Simulation summary

With DFT-r2SCAN, we obtain for MnNi7As2 (space group I4/mmm) an occupation n_3d per Mn atom of 5.6, a mean energy of the filled manganese 3d states measured from the Fermi level of -2.75 eV, an occupation n_3d per Ni atom of 8.9, a mean energy of the filled nickel 3d states measured from the Fermi level of -2.08 eV, an occupation n_4s per As atom of 1.6 and a mean energy of the filled arsenic 4s states measured from the Fermi level of -12.74 eV.

Calculations on C$_{13}$H$_{15}$AlN$_{2}$ (space group P$\bar{1}$, No. 2) with r²SCAN+rVV10 yield an occupation n_2p per N atom of 3.6, a mean energy of the filled nitrogen 2p states measured from the valence band edge of -5.27 eV, an occupation n_1s per H atom of 0.6, a mean energy of the filled hydrogen 1s states measured from the valence band edge of -5.66 eV, an occupation n_3p per Al atom of 1.0 and a mean energy of the filled aluminum 3p states measured from the valence band edge of -3.21 eV.

With DFT-r2SCAN, we obtain for Ba2Ga3Te6O16F5 (space group P4/mbm) an occupation n_2p per F atom of 5.6 and a mean energy of the filled fluorine 2p states measured from the valence band edge of -3.32 eV.

Calculations on Ga$_{3}$Cu$_{4}$PdLa$_{2}$ (space group P$\bar{4}$m2, No. 115) with DFT-r2SCAN yield an occupation n_5d per La atom of 2.1, a mean energy of the filled lanthanum 5d states measured from the Fermi level of -2.41 eV, an occupation n_4f per La atom of 0.2, a mean energy of the filled lanthanum 4f states measured from the Fermi level of -1.77 eV, an occupation n_4d per Pd atom of 9.3 and a mean energy of the filled palladium 4d states measured from the Fermi level of -3.03 eV.

Calculations on Co$_{4}$TiMg (space group F$\bar{4}$3m, No. 216) with DFT-r2SCAN yield an occupation n_3d per Ti atom of 3.0, a mean energy of the filled titanium 3d states measured from the Fermi level of -2.15 eV, an occupation n_3d per Co atom of 7.8 and a mean energy of the filled cobalt 3d states measured from the Fermi level of -2.80 eV.

With DFT-r2SCAN, we obtain for Sn$_{5}$Ga$_{2}$Ca$_{4}$ (space group P2/m, No. 10) an occupation n_5p per Sn atom of 3.0 and a mean energy of the filled tin 5p states measured from the Fermi level of -2.43 eV.

With r²SCAN+rVV10, we obtain for YSr$_{3}$S$_{4}$ (space group Cmmm, No. 65) an occupation n_4d per Y atom of 2.0, an occupation n_3p per S atom of 5.2 and a mean energy of the filled sulfur 3p states measured from the Fermi level of -4.58 eV.

Calculations on KNaPuCl6 (space group P-31c) with r²SCAN+U yield an occupation n_3p per K atom of 6.0, a mean energy of the filled potassium 3p states measured from the valence band edge of -11.27 eV, an occupation n_6d per Pu atom of 2.2, an occupation n_5f per Pu atom of 4.8, a mean energy of the filled plutonium 5f states measured from the valence band edge of -1.46 eV and an occupation n_3p per Cl atom of 5.4.

With DFT-r2SCAN, we obtain for IrCaGe$_{2}$Si (space group I4mm, No. 107) an occupation n_3p per Si atom of 2.9 and a mean energy of the filled silicon 3p states measured from the Fermi level of -3.59 eV.

Calculations on ZnBaP$_{2}$ (space group I4/mmm, No. 139) with DFT-r2SCAN yield an occupation n_5p per Ba atom of 6.0, a mean energy of the filled barium 5p states measured from the Fermi level of -13.15 eV, an occupation n_3d per Zn atom of 10, a mean energy of the filled zinc 3d states measured from the Fermi level of -7.43 eV, an occupation n_3p per P atom of 4.3 and a mean energy of the filled phosphorus 3p states measured from the Fermi level of -2.40 eV.

Calculations on AgBiO$_{5}$Se (space group C2/c, No. 15) with DFT-r2SCAN yield an occupation n_4d per Ag atom of 9.9, a mean energy of the filled silver 4d states measured from the valence band edge of -2.61 eV, an occupation n_6s per Bi atom of 1.8, a mean energy of the filled bismuth 6s states measured from the valence band edge of -9.22 eV, an occupation n_6p per Bi atom of 1.2 and a mean energy of the filled bismuth 6p states measured from the valence band edge of -5.04 eV.

Calculations on Pu$_{2}$BaCs$_{2}$O$_{7}$ (space group I4/mmm, No. 139) with r²SCAN+U yield an occupation n_5f per Pu atom of 4.7, a mean energy of the filled plutonium 5f states measured from the valence band edge of -1.75 eV, an occupation n_2p per O atom of 4.8 and a mean energy of the filled oxygen 2p states measured from the valence band edge of -2.23 eV.

Calculations on AlCuAu$_{2}$ (space group Fm$\bar{3}$m, No. 225) with DFT-r2SCAN yield an occupation n_5d per Au atom of 9.7, a mean energy of the filled gold 5d states measured from the Fermi level of -5.52 eV, an occupation n_3d per Cu atom of 9.8, a mean energy of the filled copper 3d states measured from the Fermi level of -2.83 eV, an occupation n_3p per Al atom of 2.7 and a mean energy of the filled aluminum 3p states measured from the Fermi level of -4.47 eV.

With DFT-r2SCAN, we obtain for Pd8Ge2Bi (space group C2/m) an occupation n_4d per Pd atom of 9.3, a mean energy of the filled palladium 4d states measured from the Fermi level of -2.94 eV, an occupation n_4s per Ge atom of 1.4, a mean energy of the filled germanium 4s states measured from the Fermi level of -9.61 eV, an occupation n_4p per Ge atom of 2.7 and a mean energy of the filled germanium 4p states measured from the Fermi level of -4.44 eV.

With r²SCAN+rVV10, we obtain for FrSbCl$_{4}$ (space group C2/m, No. 12) an occupation n_5s per Sb atom of 1.9, a mean energy of the filled antimony 5s states measured from the valence band edge of -6.91 eV, an occupation n_5p per Sb atom of 2.0, an occupation n_3p per Cl atom of 5.5 and a mean energy of the filled chlorine 3p states measured from the valence band edge of -1.91 eV.

With DFT-r2SCAN, we obtain for EuPdPtAl2 (space group P4/nmm) an occupation n_5d per Eu atom of 1.7, a mean energy of the filled europium 5d states measured from the Fermi level of -3.14 eV, an occupation n_4f per Eu atom of 6.8, a mean energy of the filled europium 4f states measured from the Fermi level of -0.36 eV, an occupation n_4d per Pd atom of 9.3 and a mean energy of the filled palladium 4d states measured from the Fermi level of -3.70 eV.